First-principles data

## rhombohedral PbHfS3 (space group R-3)
PBEsol results
formation energy: -1.14 eV/atom

## monoclinic Au2CdGeS3Se (space group Cm)
BLYP results
remark: doubtful: it includes the strain energy of another functional's geometry
formation energy: -0.18 eV/atom

## V3Ir2 (space group P4/mmm)
LDA results
remark: doubtful: it includes the strain energy of another functional's geometry
formation energy: -0.41 eV/atom

## cubic yttrium disilicide (space group Fm-3m)
PBEsol results
formation energy: 0.15 eV/atom

## rhombohedral Pt2Se3 (space group R-3m)
r²SCAN-L results
remark: doubtful: it includes the strain energy of another functional's geometry
formation energy: -0.36 eV/atom

## AgAlTiO4 (space group I-4)
PBEsol results
formation energy: -2.34 eV/atom

## trigonal Zr3PtS8 (space group P-3m1)
r²SCAN+D3(BJ) results
formation energy: -1.52 eV/atom

## orthorhombic CdBe3S3Se (space group Pmm2)
PBEsol results
formation energy: -0.85 eV/atom

## orthorhombic La2AsSe (space group Fmmm)
r2SCAN results
formation energy: -2.11 eV/atom

## GaBNP (space group C2/m)
HSE06 results
remark: doubtful: it includes the strain energy of another functional's geometry
formation energy: -0.32 eV/atom

## monoclinic Sr2GeS3 (space group C2/c)
optB88-vdW results
remark: doubtful: it includes the strain energy of another functional's geometry
formation energy: -1.72 eV/atom

## LaIn2BiSe4 (space group P2/m)
LAK results
formation energy: -1.00 eV/atom

## CuGa2PSe2 (space group I-4m2)
SevenNet-0 (machine-learned potential) results
formation energy: -0.47 eV/atom

## MnCo3Ni12 (space group P4/mmm)
HSE06 results
remark: doubtful: it includes the strain energy of another functional's geometry
formation energy: -0.12 eV/atom

## Mn6GaGe (space group P4/mmm)
r2SCAN results
remark: not the ground state; doubtful: it relaxed to a cell whose proportions differ from the given one's by over 8%
formation energy: -0.08 eV/atom

## rhombohedral ordered Ge2.5Si2.5C2 (space group R3m)
rMS-RPBEl results
remark: doubtful: it includes the strain energy of another functional's geometry
formation energy: 0.49 eV/atom

## trigonal Ni7AuSn8 (space group P-3m1)
r2SCAN results
formation energy: -0.19 eV/atom

## monoclinic Sc2BiSbTe6 (space group Cm)
rVV10 results
formation energy: -0.67 eV/atom

## MgAu4As2 (space group P42/mnm)
r²SCAN-L results
remark: doubtful: it includes the strain energy of another functional's geometry
formation energy: 0.06 eV/atom

## trigonal Mg2In2S3Te2 (space group P-3m1)
PET-OMat-S+D3(BJ) (machine-learned potential) results
formation energy: -0.84 eV/atom

## NbNi4Al (space group F-43m)
MS-PBEl results
formation energy: -0.33 eV/atom

## ZrTa2SnSe8 (space group P2/m)
r²SCAN+rVV10 results
formation energy: -0.94 eV/atom

## trigonal VW3Se5Te3 (space group P3m1)
PET-OMat-S (machine-learned potential) results
remark: doubtful: it includes the strain energy of another functional's geometry
formation energy: -0.23 eV/atom

## rhombohedral ordered MgGa0.5Al1.5O4 (space group R3m)
r2SCAN results
formation energy: -3.08 eV/atom

## rhombohedral PdCu2Cd2 (space group R-3m)
LDA results
formation energy: -0.06 eV/atom

## orthorhombic Hf3Ir4Si4 (space group Immm)
SevenNet-l3i5 (machine-learned potential) results
formation energy: -0.98 eV/atom

## Au3PSe4 (space group I-42m)
vdW-DF3-opt1 results
formation energy: 0.13 eV/atom

## HfTi2W2N5 (space group R3m)
SevenNet-l3i5 (machine-learned potential) results
remark: doubtful: it relaxed to a cell whose proportions differ from the given one's by over 8%
formation energy: -1.03 eV/atom

## rhombohedral TaSi7C3Ge5 (space group R3m)
HSE06 results
remark: doubtful: it includes the strain energy of another functional's geometry
formation energy: 0.36 eV/atom

## NbTaTi2O8 (space group C222)
LDA results
remark: doubtful: it includes the strain energy of another functional's geometry
formation energy: -3.16 eV/atom

## trigonal Ga2AlAs2P (space group P3m1)
GAM results
formation energy: -0.15 eV/atom

## rhombohedral calcium hexafluorotitanate (space group R-3)
SevenNet-l3i5 (machine-learned potential) results
formation energy: -3.70 eV/atom